Computed values

Formula & Symmetry & Method & Linear birefringence & Refractive index & observed \\
\hline
Bi$_{4}$Ga$_{2}$Se$_{9}$ & C2/m & r2SCAN, of the electrons alone, at long wavelengths & 0.642 & 3.208 & - \\
silicon(IV) oxide & I$\bar{4}$2d & r2SCAN, of the electrons alone, at long wavelengths & 0.005 & 1.481 & SiO2 (phase not stated): refractive index 1.54 (powder, filler pigment); SiO2 (quartz, P3121): size of the birefringence 0.0093 (single crystal, at 486 nm) \\
sodium hexachlorozirconate(IV) & P2$_{1}$/c & r2SCAN, of the electrons alone, at long wavelengths & 0.008 & 1.739 & - \\
Bi$_{2}$C$_{4}$O$_{6}$ & C2/m & r2SCAN, of the electrons alone, at long wavelengths & 0.483 & 2.260 & - \\
TlLaBrCl3 & Pmc21 & r2SCAN, of the electrons alone & 0.013 & 2.038 & - \\
AgPb2InS4 & C2/m & r2SCAN, of the electrons alone, at long wavelengths & 0.120 & 3.350 & - \\
niobium dioxychloride & P2$_{1}$/m & r2SCAN, of the electrons alone & 0.079 & 1.983 & - \\
Rb3Tl2Cl5 & P4/mmm & r2SCAN, of the electrons alone, at long wavelengths & 0.080 & 1.842 & - \\
β-gallium sesquioxide & - & r2SCAN, of the electrons alone, at long wavelengths & 0.032 & 1.940 & refractive index 1.95 (β, at 800 nm, approximate, anisotropy very small) \\
silver(I) cyanate & P2$_{1}$/m & r2SCAN, of the electrons alone & 0.345 & 1.862 & - \\
LiRaLaCl6 & P3 & r2SCAN, of the electrons alone, at long wavelengths & 0.040 & 1.817 & - \\
Ac$_{2}$BaTe$_{4}$ & I$\bar{4}$2d & r2SCAN, of the electrons alone, at long wavelengths & 0.033 & 2.848 & - \\
potassium tetraiodopalladate(II) & P4/mmm & r2SCAN, of the electrons alone, at long wavelengths & 0.328 & 1.892 & - \\
anticotunnite dicesium selenide & - & r2SCAN, of the electrons alone, at long wavelengths & 0.032 & 1.964 & - \\
B$_{2}$O$_{8}$PTa & R3 & r2SCAN, of the electrons alone, at long wavelengths & 0.001 & 1.539 & - \\
NaRbSe$_{3}$Zr & C2/c & r2SCAN, of the electrons alone, at long wavelengths & 0.387 & 2.207 & - \\
Sb$_{2}$Zn & Pna2$_{1}$ & r2SCAN, of the electrons alone, at long wavelengths & 0.102 & 3.580 & - \\
PtRb$_{2}$Se$_{2}$ & Immm & r2SCAN, of the electrons alone & 0.883 & 2.328 & - \\
caesium tetrachloropalladate(II) & P4/mmm & r2SCAN, of the electrons alone, at long wavelengths & 0.111 & 1.615 & Cs2PdCl4 (phase not stated): refractive index 1.716 (middle principal value) \\
Na$_{2}$Te$_{2}$Zn & Ibam & r2SCAN, of the electrons alone, at long wavelengths & 0.192 & 2.350 & - \\
BeClN$_{3}$ & P2$_{1}$/m & r2SCAN, of the electrons alone, at long wavelengths & 0.210 & 1.712 & - \\
cesium tetrafluoridobromate(III) & C2/m & HSE06, of the electrons alone, at long wavelengths & 0.196 & 1.494 & - \\
SnICl & Pmn21 & r2SCAN, of the electrons alone, at long wavelengths & 0.280 & 2.478 & - \\
BrH$_{2}$ISr$_{2}$ & P4mm & r2SCAN, of the electrons alone, at long wavelengths & 0.002 & 1.966 & - \\